amorphous 1:3:2 indium-gallium-zinc oxide, Ga atom (bonded to 4 O; 2.78 Å from the defect) at an O vacancy (charge +2; the missing O was bonded to 1 Ga and 2 Zn; nearest metals Zn at 2.4 Å, Zn at 2.6 Å, Ga at 2.8 Å, Ga at 3.4 Å and Ga at 3.4 Å) by DFT (r2SCAN) (remark: such values missed their lab check; a learned potential made the glass) => quadrupole coupling C_Q of ⁷¹Ga 32.5 MHz, field-gradient asymmetry η 0.76
amorphous 3:1:2 indium-gallium-zinc oxide, Ga atom (bonded to 4 O; 3.51 Å from the defect) at interstitial H (charge +1; as a hydroxyl; nearest metals Ga at 2.7 Å, In at 2.8 Å, In at 2.8 Å, In at 2.8 Å and Zn at 2.9 Å) by DFT (r2SCAN) (remark: such values missed their lab check; a learned potential made the glass; includes a lasting rearrangement of the glass) => quadrupole coupling C_Q of ⁷¹Ga 27.3 MHz, field-gradient asymmetry η 0.19